Calculated properties

Compound  Symmetry  System  Method  Result
Bi2Sb4SeTe8  Cm  -  HSE06+D3  lattice constant a 22.22 Å; lattice constant b 4.271 Å; lattice constant c 11.41 Å; density 6.827 g/cm³; mean distance to the nearest neighbour 2.973 Å; β of the conventional cell 115.8 °
V5Cu  P2/m  -  DFT-r2SCAN  lattice constant a 4.267 Å; lattice constant b 3.025 Å; lattice constant c 6.389 Å; density 6.798 g/cm³; mean distance to the nearest neighbour 2.497 Å; mean distance from Cu to its 14 nearest neighbours 2.745 Å
Zr3In2Al  P4/mmm  -  DFT-r2SCAN  lattice constant a 3.112 Å; lattice constant c 13.03 Å; density 6.976 g/cm³; mean distance to the nearest neighbour 3.042 Å; shortest distance between two atoms 2.972 Å
TaNbSi3C5  P3m1  -  DFT-r2SCAN  lattice constant a 3.186 Å; lattice constant c 13.57 Å
ordered Hf0.5Zr0.5Ir2Zn  P4/mmm  Ta-on-Zr substitution, 1 out of 4  DFT-r2SCAN  lattice constant a 4.447 Å; lattice constant c 6.245 Å; mean distance from the doped site to its 8 nearest neighbours 2.670 Å; change in volume per atom -0.545 %
LaPtPdIn  R3m  Cd-on-In substitution, 1 out of 8  DFT-r2SCAN  lattice constant a 4.645 Å; lattice constant c 14.32 Å; mean distance from the doped site to its 6 nearest neighbours 2.776 Å; change in volume per atom -0.209 %
Rh2Al5  P6_3/mmc  W-on-Rh substitution (12-fold site), 1 out of 8  DFT-r2SCAN  lattice constant a 7.907 Å; lattice constant c 7.921 Å; mean distance from the doped site to its 12 nearest neighbours 2.715 Å; change in volume per atom 1.380 %
PtPdNi2Si2  P4mm  Al substituting for Ni, 1 in 8  DFT-r2SCAN  lattice constant a 3.564 Å; lattice constant c 6.083 Å; mean distance from the doped site to its 12 nearest neighbours 2.593 Å; change in volume per atom 2.252 %